{"compound": "Mo4ReS9Te", "space_group": "Cm", "system": "under biaxial strain of -2.4% in the (001) plane, other dimensions fixed", "method": "rVV10", "net spin moment [μB per atom]": 0.00}
{"compound": "TiMoTaO6", "space_group": "P-31c", "method": "vdW-DF2", "net spin moment [μB per atom]": 0.33}